Computed values

Q: What does DFT-PBE give for TaNb3C4 in Pmm2 (remark: doubtful: it includes the strain energy of another functional's geometry)?
A: The formation energy is -0.57 eV/atom.

Task: estimate the DFT-PBE result for hexagonal VReS₂Te₂ in P6̄m2, #187 (remark: doubtful: it includes the strain energy of another functional's geometry).
Answer: formation energy -0.27 eV/atom

Task: estimate the DFT-PBE result for orthorhombic Sr₂HfZrO₆ in Pmm2, #25.
Answer: formation energy -3.48 eV/atom

Q: What does DFT-PBEsol give for trigonal YAl₄BN₆ in P3m1, #156?
A: The formation energy is -1.16 eV/atom.

Task: estimate the rev-vdW-DF2 result for hexagonal LaZn₃Si₂ in P6/mmm, #191 (P63/m starting geometry) (remark: doubtful: it includes the strain energy of another functional's geometry).
Answer: formation energy -0.18 eV/atom

Task: estimate the LAK result for Hg2ZnCd3SSe5 in P3m1 (remark: doubtful: it includes the strain energy of another functional's geometry).
Answer: formation energy -0.57 eV/atom

Q: What does DFT-PBEsol give for tetragonal InGaAl₂N₄ in P4̄2m, #111?
A: The formation energy is -0.86 eV/atom.

Task: estimate the PET-OMat-S (machine-learned potential) result for monoclinic Ir₂PtNiAl₄ in Pm, #6.
Answer: formation energy -0.80 eV/atom

Task: estimate the PBE+U result for monoclinic Na₂Mn₃GaO₈ in C2/c, #15.
Answer: formation energy -1.99 eV/atom

Task: estimate the DFT-PBE result for hexagonal FePtSb in P6̄2m, #189.
Answer: formation energy 0.15 eV/atom

Q: What does PBE+D3(BJ) give for WMo3S8 in P-6m2?
A: The formation energy is -1.00 eV/atom.

Task: estimate the SCAN result for HfNbNO3 in P21 (remark: doubtful: it includes the strain energy of another functional's geometry).
Answer: formation energy -2.84 eV/atom

Q: What does AM05 give for rhombohedral Nb₂Ge₃C₅ in R3m, #160 (remark: doubtful: it includes the strain energy of another functional's geometry)?
A: The formation energy is 0.43 eV/atom.

Task: estimate the MACE-MPA-0 (machine-learned potential) result for In2GaAlS6 in Cm.
Answer: formation energy -0.65 eV/atom

Task: estimate the DFT-PBE result for monoclinic V₂NbCN₂ in Pm, #6.
Answer: formation energy -0.75 eV/atom

Q: What does DFT (LDA) give for beta-lithium metagallate?
A: The formation energy is -2.23 eV/atom.

Q: What does PBE+D3(BJ) give for ZrSnS4 in P2/m?
A: The formation energy is -1.03 eV/atom.

Task: estimate the PET-OMat-S (machine-learned potential) result for CaMg4Yb in P-6m2.
Answer: formation energy -0.05 eV/atom

Task: estimate the MACE-MPA-0 (machine-learned potential) result for rhombohedral Al₂Ga₂PAs₃ in R3m, #160.
Answer: formation energy -0.44 eV/atom

Q: What does PET-MAD-S 1.6 (machine-learned potential) give for BaSn2PAs in P4mm?
A: The formation energy is -0.30 eV/atom.

Task: estimate the DFT-PBE result for monoclinic WTi₂SnS₈ in C2/m, #12.
Answer: formation energy -0.85 eV/atom

Task: estimate the DFT-PBEsol result for monoclinic Pt₃Co₅Si₈ in Cm, #8 (remark: doubtful: it includes the strain energy of another functional's geometry).
Answer: formation energy -0.69 eV/atom

Q: What does PBE+U give for orthorhombic EuNi₂Al₃ in Cmcm, #63?
A: The formation energy is -0.53 eV/atom.

Task: estimate the SevenNet-l3i5+D3(BJ) (machine-learned potential) result for CdHg2Zn3S6 in Cm.
Answer: formation energy -0.60 eV/atom